Simulation summary

Mo3N2 (No. 166), (10-11) facet, 7.3 Å film / mBEEF (remark: doubtful: it includes the strain energy of another functional's geometry) / specific surface energy 2.48 J/m²
BaFe2Se4 (No. 87), (100) facet, 3.8 Å film / DFT (r2SCAN) (remark: doubtful) / specific surface energy -0.03 J/m²
LaRuSn, thin (001)-oriented layer, about 10 Å thick (on the ordered crystal's own axes), with Y for the outermost La / SG4 / calculated bandgap energy 0.00 eV
V2Se3 (No. 2) / DFT (r2SCAN) (remark: not the ground state) / lattice constant a 6.862 Å / cell length b 7.208 Å / c 8.694 Å / mass density 5.585 g/cm3 / average nearest-neighbor distance ⟨dNN⟩ 2.505 Å / shortest interatomic contact 2.430 Å
MnTiF6 (Fm-3m), (001) surface, 15.8 Å film / DFT (PBEsol) / ionization potential (IP) 6.30 eV
Ru2IrO6, thin (0001)-oriented layer, about 8 Å thick ({111} on the underlying cubic axes) / DFT (PBEsol) / workfunction 5.36 eV
Ti6ZnAs2 (No. 189) / hybrid DFT (HSE06) / calculated bandgap energy 0.00 eV
Ag5Cu (No. 123), (110) facet, 4.0 Å film / hybrid DFT (HSE06) / calculated bandgap energy 0.00 eV
IrCo3Ni (No. 8) / DFT (PBEsol) / K0 251 GPa
MgTiNb2O8 (No. 5), tantalum dopant on a niobium site (8-fold site), 1 in 4 / DFT (PBEsol) / calculated max. energy gap near EF 2.720 eV / calculated E_LUMO − E_HOMO 2.720 eV
W7Mo5 (No. 12), (100) facet, 20.0 Å film / hybrid DFT (HSE06) / D(E) averaged from about 0.2 eV below to about 0.2 eV above EF 0.429 states/eV per atom
SrIr2Si2 (No. 139), neutral iridium on the silicon site, 45-atom cell, from the pure elements / DFT (PBEsol) / defect formation enthalpy ΔHf 2.61 eV
RbKZnGe (Amm2), neutral Ge vacancy (site 1 of 2), 32-atom cell / hybrid DFT (HSE06) (remark: doubtful: a hybrid seldom loses a moment, so this one has probably kept a false state from its start) / calculated max. energy gap near EF 0.300 eV / calculated E_LUMO − E_HOMO 0.300 eV / net μ_spin per cell 0.000 Bohr magnetons / maximum local spin moment 0.000 Bohr magnetons
Sc2In2GaN5 (No. 12) / DFT (PBEsol) / calculated Eg (direct) 1.556 eV
YPt2Pd3 (No. 12), iridium dopant on a platinum site (next to 6 Pd and 6 Pt), 1 in 12 / DFT (r2SCAN) / ΔE_sub 0.50 eV
Hf3Cu6Ga5 (No. 12), neutral gallium vacancy (8-fold site), 28-atom cell, from the pure elements / r2SCAN+SOC (remark: doubtful: it includes the strain energy of another functional's geometry) / defect formation enthalpy ΔHf 2.42 eV
Mg3Cd3S4Te2 (No. 6), neutral magnesium vacancy (site 1 of 3), 24-atom cell / DFT (r2SCAN) / mean outward NN displacement Δr around the defect -0.033 Å / maximum host-atom displacement 0.456 Å
PtGeSb (No. 14) / hybrid DFT (HSE06) (remark: doubtful: it includes the strain energy of another functional's geometry) / ΔEf -0.56 eV atom⁻¹
Sn2InSbTe5 (No. 36), 2D sheet, 1 layer / rVV10 / electron affinity 4.20 eV
MgCd2SSe2 (No. 156), (11-20) facet, 9.7 Å film / hybrid DFT (HSE06) / electron affinity 4.60 eV
CaPS3 (No. 148), 2D sheet, 4 layers / rVV10 / electron affinity 4.23 eV
Zr2TaSe5Te (No. 8) / r2SCAN+rVV10 / ΔEf -1.23 eV atom⁻¹
Y2Ni4AuAs3 (No. 115), neutral nickel vacancy (site 2 of 3), 30-atom cell / PBEsol+DMFT / maximum dynamically screened moment of a d shell in the paramagnetic state 0.075 Bohr magnetons / max. d-shell μ_inst 0.990 Bohr magnetons
BaSrCa2Zr2Ti2O12 (No. 160) / DFT (PBEsol) / mh* (harmonic average over directions) 1.369 m0
MgYRh2SnSi (No. 12) / DFT (r2SCAN) / ΔEf -0.84 eV atom⁻¹
Ca2Ni3As4 (No. 99), lead dopant on an arsenic site (5-fold site), 1 in 16 / DFT (PBEsol) / D(E) averaged from about 0.4 eV below to about 0.4 eV above EF 0.509 states/eV per atom
RbNaHg2Br6 (R-3), (11-20) surface, 10.7 Å film / DFT (PBEsol) / electron affinity 4.09 eV
LaPd6Bi (No. 123), neutral lanthanum vacancy, 32-atom cell, from the pure elements / optB88-vdW (remark: doubtful: it includes the strain energy of another functional's geometry) / defect formation enthalpy ΔHf 4.35 eV
B4C2SeS (No. 82) / DFT (PBEsol) / 50th-percentile optical transition energy 6.777 eV / ΔH_mix relative to B2CS (I-42d) and B2CSe (I-42d) 14.22 meV/atom
Ta4FePt (No. 124) / HISS / D(E) averaged from about 0.4 eV below to about 0.4 eV above EF 0.597 states/eV per atom
CsNaSe (No. 129), neutral sodium vacancy, 24-atom cell, from the pure elements / DFT (r2SCAN) / defect formation enthalpy ΔHf 2.94 eV
Rb2MgClBr3 (No. 71), (100) facet, 12.5 Å film / MS-B86bl / electron affinity 1.47 eV